r2SCAN on r2SCAN+rVV10 geometries gives a slab model of the orthorhombic Pca21 Hf<sub>0.5</sub>Zr<sub>0.5</sub>O<sub>2</sub> (001) surface (free-standing, 6 cation layers) (polar axis c, Hf and Zr in alternate planes, at +3% biaxial strain, with 1 × (OH⁻ added on the positive face and H⁺ added on the negative face) per 28 Å² cell) (remark: not checked against measurements; sensitive to the arrangement of H) a vacuum level offset ΔE<sub>vac</sub> (positive polar face minus negative polar face) of 0.70 eV.